α-quartz SiO₂, Ge(Si)-N(O) associate, charge +1, spin 1, about C1 symmetry, nucleus: O with 2 Si at 1.58 to 1.64 Å, 2.6 Å from the atom with the most spin; r2SCAN on HSE06 geometries (remark: in a test radical the isotropic part was over 25% off the all-electron value); isotropic ¹⁷O hyperfine coupling a: -8.06 MHz; axial ¹⁷O hyperfine coupling b (A∥ = a + 2b): -6.81 MHz
m-HfO₂, Cuᵢ defect, charge +2, spin 1/2, about Ci symmetry, nucleus: O with 1 Cu at 1.91 Å and 3 Hf at 2.15 to 2.21 Å, 1.91 Å from the atom with the most spin, mean of 2 alike; r2SCAN on HSE06 geometries (remark: in a test radical the isotropic part was over 25% off the all-electron value); isotropic ¹⁷O hyperfine coupling a: -43.3 MHz; axial ¹⁷O hyperfine coupling b (A∥ = a + 2b): -18.4 MHz
sapphire (Al₂O₃), Nᵢ defect, charge +1, spin 1, about C1 symmetry, nucleus: O with 4 Al at 1.87 to 1.99 Å, 2.47 Å from the atom with the most spin; HSE06 (remark: a lower, rearranged state exists; the ground state is unsure); isotropic ¹⁷O hyperfine coupling a: -8.81 MHz; axial ¹⁷O hyperfine coupling b (A∥ = a + 2b): -4.30 MHz; quadrupole coupling eQVzz/h of ¹⁷O: 2.35 MHz; field-gradient asymmetry η: 0.40; net spin on the atom (in its Voronoi cell): 0.045 electrons; net s spin on the atom (in its PAW sphere): 0.002 electrons